DFT results

Crystal & Symmetry & Case & Theory & Result \\
\hline
MgZr$_2$N$_3$ & Pnma, #62 & Co incorporated on the Mg sublattice (Co$_{\mathrm{Mg}}$), 1/8 substitution & r²SCAN & substitution energy 2.42 eV \\
Pd$_7$In$_3$(1 1 0) surface & C2/m, #12 & slab thickness = 7.8 Å & MGGAC & density of states within about 0.2 eV of the Fermi level 0.392 states/eV per atom \\